formula, space group, case, method, principal ¹³C hyperfine value (smallest in size) [MHz], principal ¹³C hyperfine value (middle in size) [MHz], principal ¹³C hyperfine value (largest in size) [MHz], core-polarization part of the isotropic ¹³C hyperfine coupling [MHz]
4H-silicon carbide, P6₃mc, "osmium replacing silicon, 4H polytype, charge +2, spin 1, on the quasi-cubic site of Si, about C3v symmetry, nucleus: C with 1 Os at 1.94 Å and 3 Si at 1.94 Å, 1.94 Å from the atom with the most spin", HSE06, -8.14, -8.14, -15.4, -3.75
cubic diamond (carbon), -, "substitutional silicon dopant adjacent to a substitutional sulfur dopant, charge -1, spin 1/2, about Cs symmetry, nucleus: C with 3 C at 1.45 to 1.53 Å and 1 S at 1.72 Å, 2.98 Å from the atom with the most spin, mean of 2 alike", HSE06, -0.13, 1.72, 6.62, -1.60